First-principles data

At the rigid-ion Morse (force field) level, SnGeSi2O8 (space group C2) (uniaxial strain ∥ [100]: -2%) shows an energy relative to the unstrained cell of 0.549 meV/atom and a uniaxial stress, positive in tension of -0.411 GPa.